First-principles data

compound	space group	system	functional	remark	result
Cd6S5Te	R3	+1% uniaxial strain along [1-100]	EV93	-	directionally averaged hole effective mass (harmonic mean) 0.516 m₀
CS2 (carbon disulfide)	R-3m	-	r2SCAN+D3(BJ)	-	directionally averaged hole effective mass (harmonic mean) 1.032 m₀; c11 10.15 GPa; c12 6.01 GPa; c13 -0.04 GPa; c33 26.55 GPa
LiLu2NbO6 (lithium lutetium niobium oxide)	P21/c	-	r2SCAN+D3(BJ)	doubtful	directionally averaged hole effective mass (harmonic mean) 2.972 m₀
C7H3ClN2O2	P-1	+0.75% biaxial strain in the (001) plane	r2SCAN+rVV10	-	directionally averaged hole effective mass (harmonic mean) 2.954 m₀; strain energy 0.067 meV atom⁻¹; average in-plane stress (σ_xx + σ_yy)/2 (tensile > 0) 0.139 GPa
MnGe4S5	I4	-	PBEsol	not the ground state; doubtful: the gap is so narrow that the bands may be inverted	directionally averaged hole effective mass (harmonic mean) 0.189 m₀
Na3SbO4	P-43n	-	vdW-DF3-opt2	-	directionally averaged hole effective mass (harmonic mean) 3.174 m₀
Mg4Pb2SSe5	P3m1	-	PBEsol	-	directionally averaged hole effective mass (harmonic mean) 1.044 m₀
LuCuO2	R-3m	-	TASK	doubtful	directionally averaged hole effective mass (harmonic mean) 1.750 m₀
Li2O (lithium oxide)	Pnma	-0.75% uniaxial strain along [001]	r2SCAN-L	-	directionally averaged hole effective mass (harmonic mean) 1.611 m₀
LaHfBiO6 (lanthanum hafnium bismuth oxide)	P312	-	r²SCAN	doubtful	directionally averaged hole effective mass (harmonic mean) 3.423 m₀
ZnGaAlS4	I-4	at 1 GPa	PBEsol	-	directionally averaged hole effective mass (harmonic mean) 0.487 m₀
wolframite-type gallium tantalate	-	+3% biaxial strain in the (001) plane, other dimensions held	r²SCAN	doubtful	directionally averaged hole effective mass (harmonic mean) 1.911 m₀